- Ca₃SiO₅ (I4/mcm): MACE-MPA-0 (machine-learned potential) elastic stiffness coefficient c44 65.30 GPa, Poisson's ratio νH in the Hill approximation 0.248, aggregate compressional wave velocity VP 7.201 km s⁻¹, aggregate shear-wave velocity VS 4.167 km s⁻¹, elastic Debye temperature θD 590.8 K
- Ru-Cu-Al-Ga compound Ru₂CuAl₂Ga (I4/mmm): PET-OMat-S (machine-learned potential) elastic stiffness coefficient c44 85.12 GPa, Poisson's ratio νH in the Hill approximation 0.275, aggregate compressional wave velocity VP 5.834 km s⁻¹, aggregate shear-wave velocity VS 3.251 km s⁻¹, elastic Debye temperature θD 451.3 K
- BaTa₄S₆ (barium tantalum sulfide) (P4/mmm): SevenNet-0 (machine-learned potential) elastic stiffness coefficient c44 31.33 GPa, Poisson's ratio νH in the Hill approximation 0.323, aggregate compressional wave velocity VP 4.345 km s⁻¹, aggregate shear-wave velocity VS 2.223 km s⁻¹, elastic Debye temperature θD 273.8 K
- K₄NiP₂ (potassium nickel phosphide) (R3̄m): PET-OMat-S (machine-learned potential) (remark: not the ground state) elastic stiffness coefficient c44 5.34 GPa, Poisson's ratio νH in the Hill approximation 0.303, aggregate compressional wave velocity VP 3.837 km s⁻¹, aggregate shear-wave velocity VS 2.041 km s⁻¹, elastic Debye temperature θD 210.7 K